According to MACE-MPA-0 (machine-learned potential), a Pd-on-Co substitution (PdCo) in Co2 Fe7 Ni4 Pt1 in P2/m (substitution level 1/4) has a substitution energy E_sub of -0.03 eV.
At the r²SCAN+rVV10 level, Pd substituting for Pb (6-fold site) in Pb3O4 in P42/mbc (1 in 12) shows a substitution energy E_sub of 1.63 eV.
According to PBEsol, a Tl-on-Al substitution (TlAl) (site 2 of 2) in ordered In0.5Ga0.125Al0.375P in Cm (substitution level 1/6) has a substitution energy E_sub of 1.67 eV.
According to SevenNet-0 (machine-learned potential), Br substituting for O in Ti3SiO in Cmcm (1 in 6) has a substitution energy E_sub of 4.79 eV.
According to rVV10, O substituting for Cl in CdSnSCl2 in Cmcm (1 in 12) has a substitution energy E_sub of 1.01 eV.
At the r²SCAN level, a Li-on-Si substitution (LiSi) in X1-Lu2SiO5 (substitution level 1/4) shows a substitution energy E_sub of 9.44 eV.
According to HSE06, a C-on-N substitution (CN) (next to 1 B) in B2 La2 N3 Ni2 Y1 in I4/mmm (substitution level 1/15) has a substitution energy E_sub of 2.12 eV.
According to PET-OMat-S (machine-learned potential), a Ga-on-Si substitution (GaSi) (next to 1 Ge, 4 Si and 5 W) in Ge1 Si1 W1 in P4mm (substitution level 1/16) has a substitution energy E_sub of 0.63 eV.
According to PBEsol+D3(BJ), a Bi-on-Se substitution (BiSe) (site 2 of 2) in Rb1 Se1 in P31m (substitution level 1/18) (remark: doubtful: it includes the strain energy of another functional's geometry) has a substitution energy E_sub of 2.12 eV.
At the r²SCAN+rVV10 level, a C-on-N substitution (CN) in Ge1 La1 N1 Pd1 in P4/nmm (substitution level 1/8) shows a substitution energy E_sub of 2.20 eV.
At the r²SCAN+rVV10 level, Ir substituting for Ti in 1T-TiSe2 in P-3m1 (1 in 9) shows a substitution energy E_sub of 3.12 eV.
At the AM05 level, Cl substituting for Se in Au3VSe4 in P-43m (1 in 16) (remark: doubtful: it includes the strain energy of another functional's geometry) shows a substitution energy E_sub of -0.02 eV.
According to r²SCAN+SOC, a Sc-on-Ta substitution (ScTa) (site 2 of 3) in C2 Ta1 Zr1 in P3m1 (substitution level 1/9) (remark: doubtful: it includes the strain energy of another functional's geometry) has a substitution energy E_sub of -0.65 eV.
At the TM level, an Ag-on-Ge substitution (AgGe) in alpha-GeTe (substitution level 1/16) (remark: doubtful: it includes the strain energy of another functional's geometry) shows a substitution energy E_sub of 0.22 eV.
At the OFR2 level, an Al-on-In substitution (AlIn) (site 3 of 4) in As7 Ga3 In4 in Cm (substitution level 1/12) (remark: doubtful: it includes the strain energy of another functional's geometry) shows a substitution energy E_sub of -0.48 eV.
According to r²SCAN+rVV10, a Mn-on-Ti substitution (MnTi) (site 1 of 3) in Ni3 Ti4 in R-3 (substitution level 1/16) has a substitution energy E_sub of -1.01 eV.
At the PBEsol level, Ta substituting for Mo in Cs3MoO3F3 in R3 (1 in 4) shows a substitution energy E_sub of -0.31 eV.
At the PBEsol+D3(BJ) level, a F-on-C substitution (FC) (6-fold site) in rhombohedral Al4C3 (substitution level 1/21) (remark: doubtful: it includes the strain energy of another functional's geometry) shows a substitution energy E_sub of -0.94 eV.
At the vdW-DF3-opt2 level, Bi substituting for Sn (site 1 of 2) in Pd12CuSn3 in P4/mmm (1 in 6) (remark: doubtful: it includes the strain energy of another functional's geometry) shows a substitution energy E_sub of 1.00 eV.
According to HSE06, a Sr-on-Na substitution (SrNa) in ordered Cs0.5Rb0.5NaSe in P4mm (substitution level 1/8) (remark: doubtful: it includes the strain energy of another functional's geometry) has a substitution energy E_sub of 0.50 eV.
According to PET-OMat-S (machine-learned potential), a Pb-on-Sn substitution (PbSn) in Se6 Sn1 Ta1 Ti1 in P3m1 (substitution level 1/4) (remark: doubtful: it includes the strain energy of another functional's geometry) has a substitution energy E_sub of 1.09 eV.
At the r²SCAN+rVV10 level, Hg substituting for Tl in SrTl2O2 in R-3m (1 in 14) shows a substitution energy E_sub of 1.47 eV.
At the r²SCAN+rVV10 level, a P-on-S substitution (PS) (8-fold site) in Hg1 Rb6 S4 in P6_3mc (substitution level 1/16) (remark: doubtful: it includes the strain energy of another functional's geometry) shows a substitution energy E_sub of 2.96 eV.
At the PET-OMat-S+D3(BJ) (machine-learned potential) level, a Ga-on-Bi substitution (GaBi) (site 1 of 2) in rhombohedral BaBiO3 (substitution level 1/6) shows a substitution energy E_sub of -0.81 eV.
At the PBEsol level, a La-on-vanadium substitution (La_{V}) (12-fold site) in Se4 V5 in I4/m (substitution level 1/15) shows a substitution energy E_sub of 3.25 eV.
According to r²SCAN+D3(BJ)-ATM, a Bi-on-Sn substitution (BiSn) in I6 Sn1 Sr2 in R-3m (substitution level 1/4) has a substitution energy E_sub of 1.24 eV.
According to r²SCAN, a Bi-on-Ru substitution (BiRu) in Al3 Ru2 in I4/mmm (substitution level 1/10) has a substitution energy E_sub of 4.68 eV.
At the PBEsol level, a Nb-on-Cu substitution (NbCu) in Cu2 Ge1 Te4 Zn1 in I-42m (substitution level 1/8) shows a substitution energy E_sub of 1.58 eV.
According to HSE06, Sn substituting for Ge (3-fold site) in LaPtGe2 in P21/m (1 in 16) (remark: doubtful: it includes the strain energy of another functional's geometry) has a substitution energy E_sub of 0.31 eV.
According to r²SCAN+D3(BJ)-ATM+SOC, a N-on-Se substitution (NSe) (next to 3 Mg and 3 Sc) in Mg1 Sc1 Se2 in P-3m1 (substitution level 1/18) (remark: doubtful: it includes the strain energy of another functional's geometry) has a substitution energy E_sub of 0.66 eV.
At the PET-MAD-S 1.6 (machine-learned potential) level, Sn substituting for Ga in Hf3Co3Ga in Cmcm (1 in 6) shows a substitution energy E_sub of 0.66 eV.
At the r²SCAN level, a P-on-Se substitution (PSe) (site 2 of 4) in Pt3 Se8 Ta1 in P-3m1 (substitution level 1/24) (remark: doubtful: it includes the strain energy of another functional's geometry) shows a substitution energy E_sub of 0.82 eV.